Calculated properties

crystal & case & method & remark & theoretical band gap (counting any defect levels) [eV] \\
\hline
Li-Si co-doped wurtzite AlN with 12.5% Li and 25% Si on the cation sites & stress-free, one quasi-random Al30Si12Li6N48 cell & HSE06 on r2SCAN+rVV10 geometries & this method missed its lab check & 3.72 \\